crystal; space group; case; method; remark; result
ZnPd₈Sb₂; R-3c, no. 167; -; DFT-r2SCAN; -; atomic volume 16.0 Å3/atom
GaPd; P2₁3, no. 198; (210) facet; DFT-r2SCAN; on (210), with the saddle 0.03 eV below the gas; energy barrier for dissociating gaseous H₂S on the surface (r²SCAN) 0.00 eV